Calculated properties

r2SCAN+rVV10 shifted to the HSE06 gap run on Rb₆US₆ (R3̄) finished: calculated offset of the absorption onset above the band gap = 0.37 eV, direct absorption edge (α = 10 μm⁻¹) = 2.82 eV, direct absorption coefficient at 589 nm = 0.00 per μm, ideal solar cell efficiency for a 0.5 μm thick absorber with direct absorption only = 6.9 %
r2SCAN+rVV10 shifted to the HSE06 gap run on Tl3YU2Se6 (C2/m) finished: calculated offset of the absorption onset above the band gap = 0.02 eV, direct absorption edge (α = 10 μm⁻¹) = 1.56 eV, direct absorption coefficient at 589 nm = 20 per μm, ideal solar cell efficiency for a 0.5 μm thick absorber with direct absorption only = 31.8 %
r2SCAN+U shifted to the HSE06 gap run on CuNiF₅ (Immm) finished: calculated offset of the absorption onset above the band gap = 0.18 eV, direct absorption edge (α = 10 μm⁻¹) = 2.80 eV, direct absorption coefficient at 589 nm = 0.00 per μm, ideal solar cell efficiency for a 0.5 μm thick absorber with direct absorption only = 8.0 %
r2SCAN+rVV10 shifted to the HSE06 gap run on Fr₂K₅O₂Br₃ (I4/mmm) finished: calculated offset of the absorption onset above the band gap = 0.07 eV, direct absorption edge (α = 10 μm⁻¹) = 5.26 eV, direct absorption coefficient at 589 nm = 0.00 per μm, ideal solar cell efficiency for a 0.5 μm thick absorber with direct absorption only = 15.9 %
r2SCAN shifted to the HSE06 gap run on NaBa2CuO4 (P4/mmm) finished: calculated offset of the absorption onset above the band gap = 0.60 eV, direct absorption edge (α = 10 μm⁻¹) = 3.07 eV, direct absorption coefficient at 589 nm = 0.00 per μm, ideal solar cell efficiency for a 0.5 μm thick absorber with direct absorption only = 7.4 %
r2SCAN+rVV10 shifted to the HSE06 gap run on Na3BaAs2 (Immm) finished: calculated offset of the absorption onset above the band gap = 0.07 eV, direct absorption edge (α = 10 μm⁻¹) = 1.86 eV, direct absorption coefficient at 589 nm = 16 per μm, ideal solar cell efficiency for a 0.5 μm thick absorber with direct absorption only = 29.8 %
r2SCAN shifted to the HSE06 gap run on MgCr₂HfS₆ (R3) finished: calculated offset of the absorption onset above the band gap = 0.36 eV, direct absorption edge (α = 10 μm⁻¹) = 2.09 eV, direct absorption coefficient at 589 nm = 11 per μm, ideal solar cell efficiency for a 0.5 μm thick absorber with direct absorption only = 20.1 %
r2SCAN+rVV10 shifted to the HSE06 gap run on AgCu₂ZrCl₈ (P1̄) finished: calculated offset of the absorption onset above the band gap = 0.00 eV, direct absorption edge (α = 10 μm⁻¹) = 1.11 eV, direct absorption coefficient at 589 nm = 1.2 per μm, ideal solar cell efficiency for a 0.5 μm thick absorber with direct absorption only = 27.2 %